Simulation summary

- alpha-quartz GeO2 [P3121, trigonal], P–Y complex (P_Ge–Y_Ge): PBE0 (remark: the host may rearrange around P_Ge–Y_Ge(+2)) transition level above valence band (+2/+1) 0.98 eV
- I41md NbP(001) on P-6m2 LiPd(0001): r2SCAN+rVV10 (remark: the work of separation and contact potential missed their lab checks) work of separation 2.72 J/m², shortest distance across 2.33 Å, contact potential -0.64 eV
- ZrCu2TeSeS [C2/m, monoclinic]: HSE06 + SOC undoped Seebeck coefficient (best conducting, 300 K) 608 μV/K, undoped Seebeck coefficient (second, 300 K) 923 μV/K
- In2PdBa8 [C2/m, monoclinic]: r2SCAN meta-GGA quadrupole coupling size (In) 107 MHz, highest NQR line (In) 16.4 MHz